Calculated properties

La$_2$NTe (P4/nmm, no. 129)
functional: r2SCAN+rVV10
reflectance (450 nm): 24 %
reflectance (550 nm): 17 %
reflectance (633 nm): 14 %
reflectance (650 nm): 14 %

RhGeS$_3$ (P2$_1$/m, no. 11)
functional: r2SCAN+rVV10
electrons per atom (filled shells, Rh 4d): 7.8
band centre from the Fermi level (filled shells, Rh 4d): -2.93 eV
electrons per atom (filled shells, Ge 4s): 1.5
band centre from the Fermi level (filled shells, Ge 4s): -8.19 eV
electrons per atom (filled shells, Ge 4p): 2.1
electrons per atom (filled shells, S 3p): 4.4

Ba$_2$Au$_3$In$_4$Bi (P$\bar{4}$m2, no. 115)
functional: DFT-r2SCAN
states at Fermi level with spin-orbit coupling: 0.41 per eV per atom

Sr$_2$Pt$_2$Sn (Immm, no. 71)
functional: DFT-r2SCAN
wavelength (dip in reflectance): 480 nm
reflectance (dip in reflectance): 42 %

VCoRuAl (F$\bar{4}$3m, no. 216)
functional: DFT-r2SCAN
shear modulus: 103 GPa
Young's modulus: 267 GPa
Poisson ratio: 0.30
density: 7.85 g/cm³
hydrostatic bulk modulus: 219 GPa
universal anisotropy index: 0.55

Cs$_2$Al$_2$O$_3$F$_2$ (C2/m, no. 12)
functional: DFT-r2SCAN
energy above hull: 0.0 meV/atom
cohesive energy: 5.22 eV/atom
density: 4.04 g/cm³

Na2Al2Se3S (C2)
functional: DFT-HSE06
calculated band gap: 3.91 eV

Mn6Rh5Pt (Immm)
functional: DFT-r2SCAN
states at the Fermi level per eV per atom of its element (Mn 3d): 0.27
states at the Fermi level per eV per atom of its element (Rh 4d): 0.66
states at the Fermi level per eV per atom of its element (Pt 5d): 0.26

In (R$\bar{3}$m, no. 166)
functional: DFT-r2SCAN
nearest neighbours (In–In): 3.08 Å

La$_4$PdGe (Pmmn, no. 59)
functional: DFT-r2SCAN
absorption of a small sphere in water (400 to 700 nm): 17 μm²/μm³
absorption of a small sphere in water (700 to 1350 nm): 5.0 μm²/μm³

Ba3Sr4(BO3)3F5 (P63mc)
functional: DFT-HSE06
calculated band gap: 6.19 eV

Tl$_3$CePu$_2$S$_6$ (C2/m, no. 12)
functional: r2SCAN+rVV10
energy above hull: 0.0 meV/atom
cohesive energy: 4.68 eV/atom
density: 7.26 g/cm³
formation energy with spin-orbit coupling: -1.521 eV/atom

Y$_3$Ni$_4$Sn$_4$ (Immm, no. 71)
functional: DFT-r2SCAN
resistivity times mean free path along worst axis: 31.6 ×10⁻¹⁶ Ω m²

RbAtBr$_4$ (C2/c, no. 15)
functional: r2SCAN+rVV10
energy of formation: -0.83 eV per atom

Li$_4$FeAlO$_6$ (C2, no. 5)
functional: r2SCAN+U
mean Bader charge (Li): 0.90 e
mean Bader charge (Fe): 1.98 e
mean Bader charge (Al): 2.58 e
mean Bader charge (O): -1.36 e

Fe$_2$SnBr$_6$Cl$_2$ (P$\bar{3}$, no. 147)
functional: r2SCAN+U+rVV10
distance to the next valence band of its spin: 0.70 eV